Computed values

HSE predicts that MoPO₄ (space group Pnma) has a calculated electronic band gap of 3.03 eV.